## bare β-Si3N4(0001), Si atom (bonded to 3 H and Si; 2.5 Å above the adsorbate-free surface's top heavy atom) of intact adsorbed Si2H6, coverage 0.67 per nm²
HSE06 ΔSCF on r²SCAN+rVV10 geometries results
remark: not checked against measurements; the surface is metastable, as it has a lower form; at best metastable, as a reacted form is lower
Si 2p3/2 binding energy shift relative to Si bonded to 3 H and Si in gas-phase Si2H6: -0.49 eV

## silylated SiO2 (α-cristobalite, (101) face) with 2.4 –OSi(CH₃)₃ and 2.4 residual OH per nm², Si atom (bonded to 2 F, and to O of the surface) of intact adsorbed SiF2, coverage 0.61 per nm²
r²SCAN ΔSCF on r²SCAN+rVV10 geometries results
remark: not checked against measurements; one of several forms of this termination; at best metastable, as a reacted form is lower
Si 2p3/2 CLS relative to Si coordinated to 2 F in an isolated SiF2 molecule: -2.73 eV
initial-state Si 2p3/2 chemical shift referenced to Si bonded to 2 F atoms in the free SiF2 molecule: -1.10 eV
Si 2p3/2 final-state shift (screening part only) vs. Si bonded to 2 F in SiF2(g): -1.63 eV

## clean monoclinic ZrO2(-111) surface, Si atom (bonded to 3 H and N, and to O of the surface) of intact adsorbed SiH3(NiPr2), coverage 0.75 per nm²
r²SCAN ΔSCF on r²SCAN+rVV10 geometries results
remark: not checked against measurements
Si 2p3/2 core-level shift (CLS) referenced to Si coordinated by 3 H and N in gas-phase SiH3(NiPr2): -0.54 eV
initial-state component of the Si 2p3/2 core-level binding energy shift, referenced to Si bonded to 3 H and N in isolated gas-phase SiH3(NiPr2): 1.01 eV
relaxation part of the Si 2p3/2 core-level binding-energy shift relative to Si with 3 H and N neighbors in isolated gas-phase SiH3(NiPr2): -1.55 eV